Calculated properties

Q: What does HSE06+D3(BJ) give for HfTiV2Se2Te6 [P1] (on the lattice of HfTiZr2Se2Te6)?
A: The magnetization M is 0.25 μB/atom.